Computed values

Formula & System & Theory & Remark & Result \\
\hline
a-In-Ga-O (cation ratio In:Ga = 1:1) & In atom (neighbours O at 2.09, 2.14, 2.14, 2.18 and 2.24 Å; nearest metal In at 3.05 Å; 2.13 Å from the defect) at an O vacancy (charge +2; the missing O was bonded to 2 In and 1 Ga; nearest metals In at 2.1 Å, Ga at 2.5 Å, In at 2.6 Å, In at 3.2 Å and In at 3.3 Å) & r²SCAN ΔSCF & not checked against measurements; a learned potential made the glass; includes a lasting rearrangement of the glass; without the cell's charged background, about 0.2 eV higher per unit of positive charge & In 3d core-level binding energy shift relative to the In average in the defect-free film 0.47 eV \\
otherwise H-covered Si(001) with a (2×1) reconstruction & reaction Si2H6(g) → SiH3* + SiH3* (dissociative adsorption; SiH3 goes to the Si atom and SiH3 to the Sn atom) at the two atoms of one dimer (bare Si and bare Sn), slab model with a 2.36 nm² lateral cell & r²SCAN+rVV10 & this method missed its lab check on barriers; one fragment hasn't reached its own site; other bonds change too & E$_a$,rev 0.42 eV \\
gas-phase silylation reaction BCl$_3$ + SiH$_2$Cl$_2$ → BCl$_2$SiHCl$_2$ + HCl & - & ωB97M-V//ωB97X-D3(BJ) & not checked against measurements & molar reaction enthalpy Δ$_r$H at T = 298 K 92.7 kJ mol⁻¹; Gibbs free energy change for the reaction at 100 °C and 1 bar 91.0 kJ mol⁻¹; Gibbs free energy change for the reaction at 200 °C and 1 bar 91.2 kJ mol⁻¹; Gibbs free energy change for the reaction at 300 °C and 1 bar 91.3 kJ mol⁻¹; Gibbs free energy change for the reaction at 400 °C and 1 bar 91.5 kJ mol⁻¹ \\
P63mc 4H-SiC with 6.25% In occupancy of the Si sublattice (3.0×10²¹ cm⁻³) & ordered array of neutral impurities on hexagonal (h) sites, 4 nearest-neighbor C, pure host's r2SCAN lattice, local symmetry 3m, spin-orbit coupling neglected & HSE06 on r²SCAN geometries & not checked against measurements; another form is close in energy, and other methods may prefer it; its carriers are neither clearly free nor bound & CBM shift upon doping, with host-core alignment 0.204 eV; Bloch spectral weight of the CB edge 92 %; In share of the CB edge 4.4 %; minority-minus-majority spin splitting of the conduction band minimum (CBM) 0.031 eV \\